[DFT (PBEsol)] zirconium tungsten tantalum silicide ZrW2TaSi4 (space group Pm, monoclinic): calculated bandgap = 0.00 eV
[DFT (PBE)] Ga8 P7 Sb1 (space group Cm, monoclinic), uniaxial strain ε = +1.5% along [010]: calculated bandgap = 0.30 eV
[revPBE] barium strontium hafnium oxide BaSrHf2O6 (space group P4/mmm, tetragonal): calculated bandgap = 3.72 eV
[B3LYP] ScInGaN3 (space group Imm2), +2.4% biaxial strain in the (001) plane: calculated bandgap = 2.68 eV
[HSE06@PBE] Bi1 Hg1 S1 Se2, freestanding sheet: calculated bandgap = 1.32 eV
[HSE06@PBE] β-quartz SiO2, uniaxial strain ∥ [0001]: +3%, transverse dimensions constant: calculated bandgap = 7.35 eV; vs observed: unstrained SiO2 (phase not stated): band gap = 9.0 eV (indirect)
[r²SCAN+D3(BJ)] 1T-SnSe2 (space group P-3m1), +3.6% shear strain between [1-100] and [0001]: calculated bandgap = 0.88 eV; vs observed: unstrained SnSe2 (P-3m1): band gap = 1.02 eV
[hybrid DFT (HSE06)] RbYOTe (space group Pmm2): calculated bandgap = 0.91 eV
[hybrid DFT (HSE06)] copper oxide Cu2O (space group Pn-3m, cubic): calculated bandgap = 2.13 eV; vs observed: band gap = 2.17 eV (cuprite)
[DFT (PBEsol)] cobalt palladium silicide CoPd2Si6 (space group I4/mmm, tetragonal), cell parameters taken from CoNi2Si6: calculated bandgap = 0.00 eV
[HSE06@PBE] HfZr3O8 (space group Amm2), +1.5% uniaxial strain along [100]: calculated bandgap = 6.11 eV
[DFT (r2SCAN)] C1 O8 Si2 Sn1 (space group Cmmm, orthorhombic): calculated bandgap = 2.60 eV